First-principles data

[r2SCAN meta-GGA] orthorhombic dibarium silicate (space group No. 62): lattice contribution to the thermal conductivity along a at 300 K (Boltzmann transport, r2SCAN functional) = 1.26 W/(m·K), lattice contribution to the thermal conductivity along b at 300 K (Boltzmann transport, r2SCAN meta-GGA) = 1.15 W/(m·K), κph ∥ c (300 K, BTE, r2SCAN) = 1.01 W/(m·K), cutoff MFP giving half of the total lattice thermal conductivity at 300 K by the BTE with the r2SCAN meta-GGA = 9.3 nm, Tr(κL)/3 of the isotopically pure material at 300 K (BTE, r2SCAN functional) = 1.15 W/(m·K), four-phonon (4ph) share of scattering among the phonons responsible for heat transport at 300 K from the Peierls–Boltzmann equation in r2SCAN = 22.1 %
[r2SCAN meta-GGA] YAl7N8 (space group No. 8): lattice contribution to the thermal conductivity along a at 300 K (Boltzmann transport, r2SCAN functional) = 39.50 W/(m·K), lattice contribution to the thermal conductivity along b at 300 K (Boltzmann transport, r2SCAN meta-GGA) = 42.93 W/(m·K), κph ∥ c (300 K, BTE, r2SCAN) = 40.90 W/(m·K), cutoff MFP giving half of the total lattice thermal conductivity at 300 K by the BTE with the r2SCAN meta-GGA = 122.2 nm, Tr(κL)/3 of the isotopically pure material at 300 K (BTE, r2SCAN functional) = 41.06 W/(m·K), four-phonon (4ph) share of scattering among the phonons responsible for heat transport at 300 K from the Peierls–Boltzmann equation in r2SCAN = 2.0 %